Calculated properties

r2SCAN+rVV10 with HSE06 band edges predicts that an Y-on-W substitution (Y_W) in tungstenite (WS₂) (P6₃/mmc) (remark: a charge may not be stable; less sure for a partly filled d or f shell; this method missed its lab check) has a (-2/-3) charge transition level above the VBM of 1.53 eV and a (-2/-3) charge transition level below the CBM of 0.05 eV.
DD-r2SCAN gives a Si–C defect pair (Si_Hf–C_O) in ferroelectric orthorhombic HfO₂ (most stable geometry for each charge state) (remark: not checked against measurements) a (+1/-2) charge transition level above the VBM of 4.03 eV, a pressure derivative of the (+1/-2) level position above the valence-band maximum of 12 meV/GPa and a pressure dependence of the (+1/-2) level depth below EC, d(EC − ET)/dP of -1 meV/GPa.
HSE06 hybrid DFT gives monolayer puckered SnS (free-standing) containing C_S (remark: an unsure charge correction; such values missed their lab check) a (+2/+1) charge transition level above the VBM of 0.30 eV, a (+2/+1) charge transition level below the CBM of 1.93 eV and a vacuum-aligned ε(+2/+1) of -4.91 eV.
In the lab, SiC (4H, P63mc) shows a defect level above the valence band of 191 meV (for Al, acceptor, photoluminescence) and a defect level above the valence band of 201 meV (for Al, 298 K, acceptor, cubic site). HSE06 hybrid DFT predicts that an Al-on-Si substitution (Al_Si) in 4H-SiC (P6₃mc) (Si(h) site, total magnetization 1 μ_B (q = 0) and 0 μ_B (q = -1)) has an acceptor ionization energy (0/-1) of 0.12 eV and a (0/-1) charge transition level below the CBM of 3.02 eV.
r2SCAN with HSE06 band edges + a hydrogenic model with r2SCAN's band mass gives a Li interstitial (Liᵢ) in monoclinic WO₃ (P2₁/c) (remark: a lower state may be missing; the host's gap is unsure) a (+1/0) charge transition level above the VBM of 3.09 eV and a donor ionization energy (+1/0) of 0.01 eV.
DD-r2SCAN gives a Zr vacancy (V_Zr) in monoclinic ZrHfO₄ (Pc) (overall spin moment 0 μB when the defect charge is -2, 1 μB when it is -3, metastable arrangement when it is -2) (remark: one charge is never the lowest (negative U)) a (-2/-3) charge transition level above the VBM of 1.86 eV and a (-2/-3) charge transition level below the CBM of 4.47 eV.
HISS predicts that interstitial Fe in β-Si3N4 (P63/m) (net spin 2 μB at charge 0 and 3 μB at charge -1, in a metastable form at charge -1) (remark: this method missed its lab check) has an acceptor ionization energy (0/-1) of 5.85 eV and a (0/-1) charge transition level below the CBM of 0.77 eV.
r2SCAN meta-GGA gives Ti on a lattice site (Ti_C) in diamond (C) (most stable geometry for each charge state) an acceptor ionization energy (0/-1) of 3.68 eV, a pressure derivative of the (0/-1) level position above the valence-band maximum of 7 meV/GPa and a pressure dependence of the (0/-1) level depth below EC, d(EC − ET)/dP of -2 meV/GPa.
DD-RSH-CAM gives an As-on-O substitution (As_O) in α-quartz GeO₂ (remark: an unsure finite-size correction; the host's gap may be too wide; this method missed its lab check) a (+5/+4) charge transition level above the VBM of 2.98 eV and a (+5/+4) charge transition level below the CBM of 5.68 eV.
r2SCAN with HSE06 band edges gives Na on Ti's site in anatase TiO2 (I41/amd) (remark: a charge may not be stable; the host's gap is unsure; the carriers probably lie mostly on the host's atoms) a (+3/+2) charge transition level above the VBM of 0.77 eV, a (+3/+2) charge transition level below the CBM of 2.86 eV, a (+2/+1) charge transition level above the VBM of 0.95 eV, a (+2/+1) charge transition level below the CBM of 2.68 eV, a (+1/0) charge transition level above the VBM of 1.06 eV and a donor ionization energy (+1/0) of 2.57 eV.
DD-r2SCAN predicts that a vacancy–In defect pair (V_N–In_Ga) in GaN (total magnetic moment 1 μB for q = +2 and 0 μB for q = +1) has a (+2/+1) charge transition level above the VBM of 0.34 eV and a (+2/+1) charge transition level below the CBM of 3.35 eV.
DD-RSH-CAM gives Mo on B's site in cubic BAs (F-43m) (remark: less sure for a partly filled d or f shell) a (+1/0) charge transition level above the VBM of 0.65 eV, a donor ionization energy (+1/0) of 1.15 eV, an acceptor ionization energy (0/-1) of 1.27 eV and a (0/-1) charge transition level below the CBM of 0.53 eV.
r2SCAN+rVV10 with HSE06 band edges gives an O-on-Te substitution (O_Te) in alpha-GeTe (R3m) (remark: spin-orbit coupling matters here, and is left out; a lower state may be missing; this method missed its lab check) a (0/-2) charge transition level above the VBM of 0.41 eV and a (0/-2) charge transition level below the CBM of 0.30 eV.
r2SCAN with HSE06 band edges gives a Si-on-Ta substitution (Si_Ta) in B-Ta₂O₅ (remark: the host's gap is unsure; the carriers probably lie mostly on the host's atoms; this method missed its lab check) a (+3/-1) charge transition level above the VBM of 1.42 eV and a (+3/-1) charge transition level below the CBM of 3.32 eV.
DD-RSH-CAM + a hydrogenic model with r2SCAN's band mass gives a Li interstitial (Liᵢ) in anosovite-type Ta₃N₅ (remark: a lower state may be missing; this method missed its lab check) a (+1/0) charge transition level above the VBM of 2.30 eV and a donor ionization energy (+1/0) of 0.00 eV.
rev-vdW-DF2 gives potassium ad-atom on a free-standing GaS sheet one layer thick (remark: a carrier spreads over the cell; such values missed their lab check) a (+1/0) charge transition level above the VBM of 2.04 eV, a donor ionization energy (+1/0) of 0.39 eV, a vacuum-aligned ε(+1/0) of -4.41 eV, an acceptor ionization energy (0/-1) of 2.46 eV, a (0/-1) charge transition level below the CBM of -0.03 eV and a vacuum-aligned ε(0/-1) of -3.98 eV.
r2SCAN with HSE06 band edges predicts that a Ta interstitial (Taᵢ) in rhombohedral TiZrPb₂O₆ (R3m) (remark: a lower state may be missing; the guest may have taken a host atom's site; spin-orbit coupling matters here, and is left out; less sure for a partly filled d or f shell; an unsure finite-size correction; the host's gap is unsure) has a (+5/+4) charge transition level above the VBM of 2.44 eV and a (+5/+4) charge transition level below the CBM of 1.44 eV.
DD-r2SCAN predicts that a Pt-on-Al substitution (Pt_Al) in AlN (most stable geometry for each charge state) (remark: not checked against measurements) has an acceptor ionization energy (0/-1) of 3.37 eV, a pressure derivative of the (0/-1) level position above the valence-band maximum of 8 meV/GPa and a pressure dependence of the (0/-1) level depth below EC, d(EC − ET)/dP of 36 meV/GPa.
r2SCAN+rVV10 gives Zr_Se defect in a free-standing 1T-ZrSe₂ monolayer (remark: the carrier is lower when delocalised; such values missed their lab check) a (-1/-2) charge transition level above the VBM of 1.26 eV, a (-1/-2) charge transition level below the CBM of -0.42 eV and a vacuum-aligned ε(-1/-2) of -4.73 eV.
r2SCAN with HSE06 band edges + a hydrogenic model with r2SCAN's band mass gives Cl on N's site in wurtzite InN (P63mc) (remark: an unsure finite-size correction; this method missed its lab check) a (+2/+1) charge transition level above the VBM of 0.66 eV, a (+2/+1) charge transition level below the CBM of 0.02 eV, a (+1/0) charge transition level above the VBM of 0.67 eV and a donor ionization energy (+1/0) of 0.01 eV.
HSE06 hybrid DFT predicts that a Li-on-Ge substitution (Li_Ge) in zinc-blende GeSi (remark: not converged with the cell's size; may be too deep) has a (-1/-2) charge transition level above the VBM of 0.77 eV and a (-1/-2) charge transition level below the CBM of 0.32 eV.
rev-vdW-DF2 predicts that Cr-doped 2H-WSe₂ monolayer (free-standing) with Cr replacing W and a neighbouring adsorbed H atom (remark: the same atoms are lower as another defect; its spin or shape changed in this method; such values missed their lab check) has a (+1/0) charge transition level above the VBM of 0.08 eV, a donor ionization energy (+1/0) of 1.52 eV, a vacuum-aligned ε(+1/0) of -5.24 eV, an acceptor ionization energy (0/-1) of 1.47 eV, a (0/-1) charge transition level below the CBM of 0.13 eV and a vacuum-aligned ε(0/-1) of -3.85 eV.
r2SCAN+rVV10 with HSE06 band edges + a hydrogenic model with r2SCAN's band mass predicts that a Nb-on-Mo substitution (Nb_Mo) in 2H-MoTe₂ (remark: less sure for a partly filled d or f shell; this method missed its lab check) has an acceptor ionization energy (0/-1) of 0.08 eV and a (0/-1) charge transition level below the CBM of 1.11 eV.
r2SCAN with HSE06 band edges predicts that Mo on Al's site in GaAl7N8 (Cm) (an ordered alloy, on the 4b site with 4 N neighbours at a mean 1.89 Å) (remark: less sure for a partly filled d or f shell; an unsure finite-size correction; the host's gap may be too narrow) has a (+3/+2) charge transition level above the VBM of 1.20 eV and a (+3/+2) charge transition level below the CBM of 4.03 eV.
r2SCAN+rVV10 gives As_S defect in a free-standing 1T-SnS₂ monolayer (remark: one charge is never the lowest in HSE06 (negative U); such values missed their lab check) a (+1/0) charge transition level above the VBM of 0.86 eV, a donor ionization energy (+1/0) of 1.09 eV, a vacuum-aligned ε(+1/0) of -6.25 eV, an acceptor ionization energy (0/-1) of 1.00 eV, a (0/-1) charge transition level below the CBM of 0.95 eV and a vacuum-aligned ε(0/-1) of -6.11 eV.
HSE06 hybrid DFT gives a Cd-on-Al substitution (Cd_Al) in corundum (Al₂O₃) (total magnetic moment 2 μB for q = +1 and 1 μB for q = 0) a (+1/0) charge transition level above the VBM of 0.95 eV and a donor ionization energy (+1/0) of 7.16 eV.
r2SCAN+rVV10 + spin-orbit coupling gives Pb on B's site in free-standing monolayer h-BN (remark: such values missed their lab check) a (+1/0) charge transition level above the VBM of -0.34 eV, a vacuum-aligned ε(+1/0) of -6.38 eV, an acceptor ionization energy (0/-1) of 1.68 eV and a vacuum-aligned ε(0/-1) of -4.36 eV.
DD-RSH-CAM gives Zn on Si's site in α-quartz SiO2 (P3221) (remark: the host's gap may be too wide) a (-1/-2) charge transition level above the VBM of 5.47 eV and a (-1/-2) charge transition level below the CBM of 5.46 eV.
HSE06 hybrid DFT gives a Te-on-O substitution (Te_O) in baddeleyite (ZrO₂) (oxygen site having 3 zirconium neighbours, mean distance 2.09 Å, excess of spin-up over spin-down worth 0 μB at charge +2 and 1 μB at charge +1, charge +1 relaxed to a metastable form) (remark: it has rearranged away from the named sites; one charge is never the lowest (negative U)) a (+2/+1) charge transition level above the VBM of 3.38 eV and a (+2/+1) charge transition level below the CBM of 1.91 eV.
HSE06 hybrid DFT predicts that Se on Mo's site in free-standing monolayer 2H-MoSe2 (remark: the defect holds the carrier little better than the perfect sheet does; an unsure charge correction; such values missed their lab check) has a (-1/-2) charge transition level above the VBM of 2.38 eV, a (-1/-2) charge transition level below the CBM of -0.40 eV and a vacuum-aligned ε(-1/-2) of -3.35 eV.
HSE06 hybrid DFT predicts that Y on Mo's site in free-standing monolayer 2H-MoS2 (remark: such values missed their lab check) has a (-1/-2) charge transition level above the VBM of 2.04 eV, a (-1/-2) charge transition level below the CBM of 0.18 eV and a vacuum-aligned ε(-1/-2) of -4.33 eV.
r2SCAN with HSE06 band edges predicts that interstitial Pd in bixbyite In2O3 (Ia-3) (remark: a lower state may be missing; less sure for a partly filled d or f shell; the host's gap may be too narrow) has a (+2/+1) charge transition level above the VBM of 2.01 eV, a (+2/+1) charge transition level below the CBM of 0.59 eV, a (+1/0) charge transition level above the VBM of 2.54 eV and a donor ionization energy (+1/0) of 0.07 eV.